## In<sub>3</sub>Ga<sub>2</sub>AlP<sub>2</sub>As<sub>4</sub> [P1]
rSCAN results
remark: doubtful: it includes the strain energy of another functional's geometry
E<sub>form</sub>: -0.44 eV atom⁻¹

## HfTiMoPd [P4mm]
optB88-vdW results
average DOS within approximately ±0.2 eV of the Fermi level: 0.659 states/eV per atom
avg. Fermi velocity v<sub>F</sub>: 3.569 10⁵ m/s

## HfIrAuIn [F-43m], constrained to the HfIrCuIn lattice
HSE12s+SOC results
calculated energy gap: 0.00 eV

## Fr2Mn2BrCl5 [Amm2], +2.4% uniaxial strain along [100], other dimensions held
GGA-PBEsol results
remark: not the ground state
lowest ω<sub>opt</sub>(Γ) (< 0 if imaginary): 18.10 cm^-1

## SrNbNO2 [P4mm]
GGA-PBEsol results
calculated energy gap: 1.09 eV
measured: SrNbNO2 (perovskite): optical gap 1.8 eV (powder, approximate value)

## Cd<sub>4</sub>Mg<sub>2</sub>STe<sub>5</sub> [P3m1]
r2SCAN+D3(BJ)-ATM results
V/N: 32.4 Å³ per atom

## VGe2 [Fddd]
GGA-PBEsol results
E<sub>form</sub>: -0.23 eV atom⁻¹

## ordered In<sub>0.75</sub>Ga<sub>0.125</sub>Al<sub>0.125</sub>As [R3m], constrained to the In<sub>6</sub>GaAlP<sub>8</sub> lattice
HSE results
calculated energy gap: 0.97 eV

## Sc4HfRu [P4/mmm]
r²SCAN results
average DOS within approximately ±0.2 eV of the Fermi level: 0.922 states/eV per atom
orientationally averaged unscreened plasma frequency: 2.714 eV
intraband plasma energy for polarisation parallel to the basal plane: 3.080 eV
ω<sub>p</sub> ∥ c: 1.768 eV
directionally averaged resistivity–mean free path product: 18.62 10⁻¹⁶ Ω m²
basal-plane ρλ: 14.79 10⁻¹⁶ Ω m²

## SrCa<sub>2</sub>Ni<sub>3</sub>Si<sub>6</sub> [C2/m]
r2SCAN+rVV10 results
calculated energy gap: 0.00 eV

## Fe<sub>2</sub>Pt<sub>3</sub> [I4/mmm]
MACE-MPA-0 (machine-learned potential) results
V/N: 14.4 Å³ per atom

## Ti3Mo3Ge2Si [P-62m]
PET-MAD-S 1.6 (machine-learned potential) results
B<sub>0</sub>: 168 GPa

## ScC<sub>3</sub>O<sub>6</sub>H<sub>3</sub> [R3m], constrained to the YC<sub>3</sub>O<sub>6</sub>H<sub>3</sub> lattice
vdW-DF-cx results
calculated minimum direct energy gap: 3.310 eV

## SrCdS2O8 [P-3m1]
MACE-MPA-0 (machine-learned potential) results
V/N: 15.1 Å³ per atom

## Zn<sub>3</sub>Al<sub>2</sub>S<sub>5</sub>Se [R3], -1% equibiaxial strain in (0001)
RS-DDH results
calculated energy gap: 3.83 eV

## Cd<sub>2</sub>Sc<sub>2</sub>O<sub>5</sub> [R3m]
r²SCAN results
directional harmonic mean hole mass ⟨1/m<sub>h</sub>*⟩⁻¹: 0.964 m_e

## WSeTe [Pm]
r2SCAN+D3(BJ) results
lowest ω<sub>opt</sub>(Γ) (< 0 if imaginary): 85.30 cm^-1

## Ba2Ca6ZnAg3 [I4mm]
r²SCAN results
V/N: 33.5 Å³ per atom

## Ba<sub>3</sub>Br<sub>2</sub>Cl<sub>4</sub> [Amm2]
r2SCAN+D3(BJ)-ATM results
V/N: 31.2 Å³ per atom

## Cs2CoCl6 [Fm-3m]
LDA+U results
average DOS within approximately ±0.4 eV of the Fermi level: 1.646 states/eV per atom
spin polarisation near the Fermi level: -9.58 %
largest on-site spin moment: 0.051 μB

## Ba2RuTlO6 [Fm-3m]
MACE-MPA-0 (machine-learned potential) results
remark: not the ground state
V/N: 15.2 Å³ per atom

## TaWTiRu [F-43m]
GGA-PBEsol results
crystal density: 13.96 g/cm^3
⟨d<sub>NN</sub>⟩: 2.707 Å
unit cell dimension a: 6.253 Å
avg. NN distance at the Ti site (8 neighbors): 2.707 Å

## MgRh<sub>2</sub>O<sub>6</sub> [P-31m]
HSE results
calculated energy gap: 0.00 eV

## orthorhombic AgCNS, -2% equibiaxial strain in (001)
r²SCAN results
maximum first-shell Ag–neighbour separation r<sub>max</sub>: 2.192 Å
relative change in the (001) interplanar spacing: 3.316 %

## ordered InSbS<sub>1.5</sub>Se<sub>1.5</sub> [R3m], -2% equibiaxial strain in (0001)
TASK results
calculated minimum direct energy gap: 1.671 eV

## Sr<sub>2</sub>LaTaO<sub>6</sub> [R-3], constrained to the Ca<sub>2</sub>LaTaO<sub>6</sub> lattice
CAM-B3LYP results
lowest ω<sub>opt</sub>(Γ) (< 0 if imaginary): 17.38 cm^-1

## WNb<sub>2</sub>Si<sub>2</sub> [P4/mbm]
AM05 results
V/N: 15.0 Å³ per atom

## pyrochlore lutetium titanate, at 6 GPa
HSE results
calculated minimum direct energy gap: 4.374 eV

## Fr<sub>2</sub>WOCl<sub>5</sub> [I4mm], +1% equibiaxial strain in (001)
HSE results
calculated energy gap: 0.00 eV

## BaSbAuTe3 [P21/m]
GGA-PBEsol results
remark: doubtful: the gap is so narrow that the bands may be inverted
CBM effective mass: 0.20 m_e

## NbVN<sub>2</sub> [P-6]
PET-MAD-S 1.6 (machine-learned potential) results
lowest ω<sub>opt</sub>(Γ) (< 0 if imaginary): 223.3 cm^-1

## Ag<sub>2</sub>CdThTe<sub>4</sub> [P2/m]
GGA-PBEsol results
lowest ω<sub>opt</sub>(Γ) (< 0 if imaginary): -28.75 cm^-1